Formula & Case & Theory & Remark & Energy of the initial state relative to the neutral dangling bond alone, H2 in the gas and an electron at the conduction edge of 4H-SiC [eV] & Energy of the transition state relative to the neutral dangling bond alone, H2 in the gas and an electron at the conduction edge of 4H-SiC [eV] & Energy of the final state relative to the neutral dangling bond alone, H2 in the gas and an electron at the conduction edge of 4H-SiC [eV] \\
\hline
Si dangling bond bonded to two C atoms and one N atom near the interface between nitrided SiO$_2$ and 4H-SiC(11$\bar{2}$0) & 0.6 Å into the 4H-SiC from interface 2, total charge -1, reaction: Si-H + H in a bond of the channel → bare Si + H2 & r²SCAN & one path at one site in one model; the bonds that change differ from those named; the same calculation in HSE06 missed its lab check & -0.67 & 0.86 & 0.34 \\